Computed values

Formula, System, Theory, Remark, Result
N(CH3)2 adlayer on the Si/Ti-terminated C54-TiSi2(131) surface (a < b < c), A = 1.11 nm², rev-vdW-DF2, not checked against measurements, "Ē_f per adsorbate (θ = 0.9 nm⁻², zero of energy: CH4(g), NH3(g), H2(g)) 0.68 eV; Ē_f per adsorbate (θ = 1.8 nm⁻², zero of energy: CH4(g), NH3(g), H2(g)) 0.66 eV; Ē_f per adsorbate (θ = 2.7 nm⁻², zero of energy: CH4(g), NH3(g), H2(g)) 0.65 eV; Ē_f per adsorbate (θ = 3.6 nm⁻², zero of energy: CH4(g), NH3(g), H2(g)) 0.80 eV; Ē_f per adsorbate (θ = 4.5 nm⁻², zero of energy: CH4(g), NH3(g), H2(g)) 0.96 eV; Ē_f per adsorbate (θ = 5.4 nm⁻², zero of energy: CH4(g), NH3(g), H2(g)) 1.16 eV"
an adlayer of SiCl on Si-terminated tetragonal MoSi2(112), 1.24 nm² cell, RPBE//rev-vdW-DF2, "not checked against measurements; the surface itself rearranges; may be far too high, as forms that rebuild the surface were set aside", "Ē_f per adsorbate (θ = 4.8 nm⁻², zero of energy: SiH4(g), HCl(g), H2(g)) -0.72 eV; Ē_f per adsorbate (θ = 6.5 nm⁻², zero of energy: SiH4(g), HCl(g), H2(g)) -0.61 eV"